DFT results

formula; system; method; remark; result
gaseous WF; name: tungsten monofluoride; ωB97M-V//ωB97X-D3(BJ); -; "W 6s contribution to the orbital occupied by the extra electron at the optimized anion geometry 84 %; W 5d contribution to the orbital occupied by the extra electron at the optimized anion geometry 4 %; residual weight of the relaxed anion's extra-electron orbital after projecting out the occupied free-atom shells 10 %; rms radius of the anion orbital holding the extra electron after geometry relaxation 2.3 angstrom"
gaseous WI; name: tungsten monoiodide; ωB97M-V//ωB97X-D3(BJ); a ground state's spin is unsure; "W 6s contribution to the orbital occupied by the extra electron at the optimized anion geometry 78 %; I 5p contribution to the orbital occupied by the extra electron at the optimized anion geometry 6 %; residual weight of the relaxed anion's extra-electron orbital after projecting out the occupied free-atom shells 12 %; rms radius of the anion orbital holding the extra electron after geometry relaxation 2.4 angstrom"
gaseous W(CO)2(NH3); name: amminedicarbonyltungsten; ωB97M-V//ωB97X-D3(BJ); -; "W 6s contribution to the orbital occupied by the extra electron at the optimized anion geometry 42 %; C 2s contribution to the orbital occupied by the extra electron at the optimized anion geometry 7 %; C 2p contribution to the orbital occupied by the extra electron at the optimized anion geometry 5 %; W 5d contribution to the orbital occupied by the extra electron at the optimized anion geometry 4 %; residual weight of the relaxed anion's extra-electron orbital after projecting out the occupied free-atom shells 37 %; rms radius of the anion orbital holding the extra electron after geometry relaxation 2.6 angstrom"
gaseous W(NO); name: nitrosyltungsten; ωB97M-V//ωB97X-D3(BJ); "a ground state's spin is unsure; spin-contaminated"; "W 6s contribution to the orbital occupied by the extra electron at the optimized anion geometry 80 %; W 5d contribution to the orbital occupied by the extra electron at the optimized anion geometry 4 %; residual weight of the relaxed anion's extra-electron orbital after projecting out the occupied free-atom shells 13 %; rms radius of the anion orbital holding the extra electron after geometry relaxation 2.2 angstrom"
gaseous WHF; name: fluorohydridotungsten; ωB97M-V//ωB97X-D3(BJ); a ground state's spin is unsure; "W 6s contribution to the orbital occupied by the extra electron at the optimized anion geometry 58 %; W 5d contribution to the orbital occupied by the extra electron at the optimized anion geometry 30 %; residual weight of the relaxed anion's extra-electron orbital after projecting out the occupied free-atom shells 9 %; rms radius of the anion orbital holding the extra electron after geometry relaxation 2.1 angstrom"
gaseous W(NtBu)(NMe2); name: (tert-butylimido)(dimethylamido)tungsten; ωB97M-V//ωB97X-D3(BJ); a ground state's spin is unsure; "W 6s contribution to the orbital occupied by the extra electron at the optimized anion geometry 59 %; W 5d contribution to the orbital occupied by the extra electron at the optimized anion geometry 32 %; residual weight of the relaxed anion's extra-electron orbital after projecting out the occupied free-atom shells 5 %; rms radius of the anion orbital holding the extra electron after geometry relaxation 2.1 angstrom"
gaseous WOF; name: fluorooxotungsten; ωB97M-V//ωB97X-D3(BJ); a ground state's spin is unsure; "W 6s contribution to the orbital occupied by the extra electron at the optimized anion geometry 72 %; W 5d contribution to the orbital occupied by the extra electron at the optimized anion geometry 23 %; rms radius of the anion orbital holding the extra electron after geometry relaxation 2.0 angstrom"
gaseous W(OH)3; name: trihydroxotungsten; ωB97M-V//ωB97X-D3(BJ); -; "W 6s contribution to the orbital occupied by the extra electron at the optimized anion geometry 43 %; W 5d contribution to the orbital occupied by the extra electron at the optimized anion geometry 39 %; H 1s contribution to the orbital occupied by the extra electron at the optimized anion geometry 5 %; residual weight of the relaxed anion's extra-electron orbital after projecting out the occupied free-atom shells 10 %; rms radius of the anion orbital holding the extra electron after geometry relaxation 2.3 angstrom"